When ordered Sc₀.₅In₀.₅N(110) [#123] (9.1 Å slab) is calculated with SevenNet-0 (machine-learned potential), the surface energy γ is 0.77 J/m2.
We ran PBE on the (010) surface of HfZrO4 [P21/m] (3.6 Å film) (remark: doubtful: it includes the strain energy of another functional's geometry) and found that its surface energy γ is 0.80 J/m2.
When the (010) surface of GeSi2N4 [P21/m] (4.4 Å film) is calculated with PBE+D3(BJ) (remark: doubtful: it includes the strain energy of another functional's geometry), the surface energy γ is 2.88 J/m2.
We ran PBE on Li₂MgTl(110) [#225] (7.1 Å slab) (remark: doubtful: it includes the strain energy of another functional's geometry) and found that its surface energy γ is 0.61 J/m2.
We ran r2SCAN on NbW₂Mo(010) [#35] (9.0 Å slab) (remark: doubtful: it includes the strain energy of another functional's geometry) and found that its surface energy γ is 3.07 J/m2.
When CsLiCrO₄(110) [#216] (11.6 Å slab) is calculated with PET-OMAD-S (machine-learned potential), the surface energy γ is 0.24 J/m2.
We ran r2SCAN on KBiS₂(112̄0) [#166] (4.2 Å slab) and found that its surface energy γ is 0.24 J/m2.
When rock-salt MnO(001) [#225] (6.7 Å slab) is calculated with rigid-ion Morse (force field) (remark: not the ground state), the surface energy γ is 0.96 J/m2.
When ordered W₀.₅Mo₀.₅Si₂(010) [#65] (11.7 Å slab) is calculated with PBE (remark: doubtful: it includes the strain energy of another functional's geometry), the surface energy γ is 2.44 J/m2.
When WRuO₄(100) [#65] (6.8 Å slab) is calculated with PBE, the surface energy γ is 1.09 J/m2.
When Fe₂Ni(110) [#67] (3.5 Å slab) is calculated with PET-OMat-S (machine-learned potential) (remark: doubtful: the cell's symmetry or starting geometry may have kept it from a lower structure), the surface energy γ is 2.43 J/m2.
We ran PET-OMat-S (machine-learned potential) on the (010) surface of Sc2Nb2AuAg [Cm] (7.6 Å film) and found that its surface energy γ is 1.42 J/m2.
We ran PBE on NiCu₄(001) [#12] (5.4 Å slab) and found that its surface energy γ is 1.57 J/m2.
We ran PET-OMAD-S+D3(BJ) (machine-learned potential) on the (100) surface of Ga3Al2As5 [Imm2] (4.1 Å film) and found that its surface energy γ is 0.86 J/m2.
Measurements on Cd (phase not stated) find a mean surface energy of 0.675 J/m² (563 to 573 K). We ran revPBE+D3(BJ) on Cd(001) [#225] (13.5 Å slab) and found that its surface energy γ is 1.04 J/m2.
We ran r2SCAN on the (010) surface of Pt2GeSi [Pmc21] (18.2 Å film) (remark: doubtful: it includes the strain energy of another functional's geometry) and found that its surface energy γ is 1.82 J/m2.